Calculations on a near-interface N dangling bond back-bonded to two Si for Si$_4$O$_5$N$_2$ on Si(001) (4.6 Å into the amorphous Si4O5N2 from interface 2, total charge 0, reaction: N-H + H′2 → N-H′ + HH′) with r²SCAN + harmonic transition-state theory (remark: one path at one site in one model; only H's modes are counted; no tunnelling; not checked against measurements) yield a factor by which the reverse reaction is faster with hydrogen than with deuterium at 125 °C of 3.6 and a factor by which the reverse reaction is faster with hydrogen than with deuterium at 400 °C of 2.7. With ωB97M-V without VV10//ωB97X-D3(BJ), we obtain for gaseous ScFCl2 (name: dichlorofluoroscandium) a permanent electric dipole moment of 0.40 D.